Calculated properties

SevenNet-l3i5 (machine-learned potential) predicts that NbTaCs₂O₆ (Pmm2) has an energy of formation of -2.48 eV per atom.